DFT results

Formula & Symmetry & Case & Theory & Remark & Result \\
\hline
PuRu (110) & #221 & 7.0 Å film & LDA & doubtful & average DOS within approximately ±0.2 eV of the Fermi level 2.962 states/eV per atom; spin polarisation in the vicinity of the Fermi level 74.33 %; largest local spin magnetic moment μ$_{spin}$ 4.745 μB \\
FrTl2Cl3 & I4/mmm & (100) surface, 4.7 Å film & r²SCAN+SOC & - & VBM depth below vacuum 5.76 eV \\
Co$_{2}$FeAl & #225 & zinc-on-aluminum substitution (ZnAl), 1 in 8 & PBEsol & - & substitution energy E$_{sub}$ 1.15 eV \\
Ti2Co & I4/mcm & - & LDA & - & average DOS within approximately ±0.4 eV of the Fermi level 1.337 states/eV per atom \\
Ru6Pt & R-3m & (11-20) surface, 4.0 Å film & PBEsol & - & γ$_{surf}$ 3.07 J/m2 \\
Ti$_{3}$MoGa$_{2}$ (100) & #65 & 4.3 Å film & PBEsol & - & average DOS within approximately ±0.2 eV of the Fermi level 1.315 states/eV per atom \\
NbAu$_{2}$ & #191 & - & r²SCAN+SOC & - & average DOS within approximately ±0.2 eV of the Fermi level 0.280 states/eV per atom; average Fermi velocity 6.719 10⁵ m/s \\
MgLaZn$_{2}$In & #119 & germanium-on-indium substitution (GeIn), 1 in 5 & r²SCAN & - & average DOS within approximately ±0.4 eV of the Fermi level 0.454 states/eV per atom \\
Ga$_{3}$BN$_{3}$P (11$\bar{2}$0) & #156 & 4.8 Å film & r²SCAN & - & calculated VBM–CBM gap 1.35 eV \\
BeSiSb$_{2}$ & #122 & - & TASK & - & effective mass of electrons 0.31 m_0 \\
Ti$_{2}$IrGe$_{2}$ (100) & #128 & 9.6 Å film & r²SCAN+SOC & - & electron work function 4.00 eV \\
Hg$_{2}$Zn$_{2}$S$_{3}$Te (11$\bar{2}$0) & #156 & 8.1 Å film & r²SCAN+D4 & - & VBM depth below vacuum 5.55 eV \\
TiVO$_{4}$ & #11 & - & SevenNet-l3i5 (machine-learned potential) & - & Voigt–Reuss–Hill shear modulus 21.67 GPa; Hill Young's modulus E$_{H}$ 59.53 GPa; Poisson's ratio (Hill) 0.373; longitudinal sound speed in the polycrystalline material 6.346 km/s; aggregate shear-wave velocity V$_{S}$ 2.855 km/s; Debye temperature Θ$_{D}$ from the average sound velocity 373.2 K \\
Nb$_{4}$WCr$_{3}$N$_{4}$ & #38 & neutral vacancy on the chromium sublattice (VCr) (14-fold site), 24-atom cell, from the pure elements & LDA & doubtful: it includes the strain energy of another functional's geometry & E$_{f}$ 3.36 eV \\
Mg$_{2}$Ir$_{3}$Zn$_{6}$ (001) & #12 & 9.5 Å film & r²SCAN & - & average DOS within approximately ±0.2 eV of the Fermi level 0.344 states/eV per atom \\
GeAsSe & - & P substituting for As in a sheet, 1 in 12 & r²SCAN & - & length of lattice vector a 3.842 Å; unit-cell parameter b 6.915 Å; geometric thickness (center to center of the outermost atoms) 3.497 Å; average distance from the impurity site to the 3 nearest atoms 2.365 Å; per-atom area change ΔA/A$_{0}$ -0.489 % \\
Au3CuSn3 & R-3 & - & PET-OMat-S (machine-learned potential) & - & Voigt–Reuss–Hill shear modulus 9.20 GPa; Hill Young's modulus E$_{H}$ 26.00 GPa; elastic stiffness coefficient c$_{11}$ 71.88 GPa; elastic stiffness coefficient c$_{12}$ 58.03 GPa; elastic stiffness coefficient c$_{13}$ 29.95 GPa; elastic stiffness coefficient c$_{33}$ 73.74 GPa \\
GeBrAt & #156 & selenium-on-astatine substitution (SeAt), 1 in 9 & HSE06 & doubtful: it includes the strain energy of another functional's geometry & substitution energy E$_{sub}$ 1.41 eV \\
BaCa$_{3}$Ge$_{2}$ (110) & #26 & 8.6 Å film & HSE06 & - & electron affinity 2.06 eV \\
Au$_{4}$In & #12 & neutral nitrogen interstitial defect (N$_{\mathrm{i}}$), 30-atom cell, In-rich & PBEsol & - & E$_{f}$ 2.89 eV \\
Co$_{2}$Pt$_{2}$NiAl & #99 & - & EAM (force field) & doubtful: it relaxed to a cell whose proportions differ from the given one's by over 8% & B$_{0}$ 151 GPa \\
VPd$_{2}$NiGe$_{2}$ (001) & #115 & 13.3 Å film & r²SCAN & doubtful & electron work function 4.65 eV \\
TiMnCrO$_{6}$ & #149 & - & PBEsol+SOC & not the ground state & net spin moment 0.56 Bohr magnetons per atom \\
Ga2Al2As3Sb & P3m1 & neutral As vacancy (next to 1 Al and 3 Ga), 32-atom cell & HSE06 & - & calculated energy separation between the highest filled and lowest empty states 0.000 eV \\
Fe3Al & Fm-3m & Ag substituting for Fe (next to 8 Fe), 1 in 24 & r²SCAN & - & length of lattice vector a 5.821 Å; average distance from the impurity site to the 8 nearest atoms 2.568 Å; volumetric strain based on volume per atom 1.839 % \\
Mg$_{5}$Ni$_{3}$O$_{8}$ & #166 & - & TASK & - & largest local spin magnetic moment μ$_{spin}$ 1.660 μB \\
MgAg$_{2}$SiSSe$_{3}$ (010) & #8 & 16.2 Å film & N12-SX & - & calculated VBM–CBM gap 2.36 eV \\
Sr$_{2}$AuCu$_{3}$As$_{4}$ & #115 & phosphorus-on-arsenic substitution (PAs) (site 1 of 3), 1 in 16 & BEEF-vdW & - & average DOS within approximately ±0.4 eV of the Fermi level 0.351 states/eV per atom \\
InBP$_{2}$ & #156 & iron-on-indium substitution (FeIn) (site 1 of 2), 1 in 8 & WC & doubtful: it includes the strain energy of another functional's geometry & substitution energy E$_{sub}$ -2.03 eV \\
Sc3GeS2 & Immm & (001) surface, 11.2 Å film & PBEsol & - & average DOS within approximately ±0.2 eV of the Fermi level 0.396 states/eV per atom \\
InGa$_{4}$AlAs$_{5}$N & #143 & - & SCAN+rVV10 & doubtful: it includes the strain energy of another functional's geometry & mixing energy relative to InGa$_{4}$AlN$_{6}$ and InGa$_{4}$AlAs$_{6}$ in the P3 structure 87.78 meV per atom \\
Sr$_{2}$VNbO$_{6}$ & #12 & barium-on-strontium substitution (Ba$_{\mathrm{Sr}}$), 1 in 6 & PBEsol & - & substitution energy E$_{sub}$ 0.10 eV \\